{"formula": "hydroxylated α-Al2O3(0001), with 15.3 bridging OH per nm²", "case": "reaction O-H* + Al2Me6 → O-Al2Me5* + CH4 (first ligand exchange), 1.37 nm² supercell", "xc": "HSE06-D3(BJ)//r2SCAN+rVV10", "remark": "not checked against measurements", "net energy change from isolated reactants to isolated products [eV]": -2.40, "energy of reaction ΔE_r at the most favourable site studied (reactants and products both separated) [eV]": -2.51, "energy of the adsorbed products relative to the separated reactants, prior to desorption [eV]": -2.65, "energy of desorption of the volatile reaction product [eV]": 0.25}
{"formula": "Al(N(CH3)2)F2* → AlF2* + N(CH3)2* on the Al-terminated NiAl(100) surface", "xc": "r2SCAN+rVV10//rev-vdW-DF2", "remark": "this method puts whole depositions too far uphill", "ΔE_r (each adsorbed species calculated separately) [eV]": 0.32}